1. AsGa, arsenic antisite on the gallium site adjacent to a gallium vacancy defect, charge -2, spin 1/2, about Cs symmetry, nucleus: As with 3 Ga at 2.43 to 2.44 Å, 7.84 Å from the atom with the most spin: PBEsol on HSE06 geometries (remark: rough, as it's sensitive to the k-mesh) ⁷⁵As nuclear quadrupole coupling constant -22.6 MHz